Computed values

LC-ωPBE predicts that a Si dangling bond (backed by two Si and one Ge, a model of the Pb1 centre) near the interface of SiO2 layer on Si0.75Ge0.25(001) strained to match silicon in-plane (1.0 Å into the Si0.75Ge0.25 from interface 1, total charge 0, reaction: Si• + HF → Si-F + H) (remark: one path at one site in one model; an end point may not be fully relaxed; not checked against measurements) has an energy of the final state relative to the neutral dangling bond alone and HF in the gas of 0.49 eV and a reaction energy from separated reactants to separated products of 0.46 eV.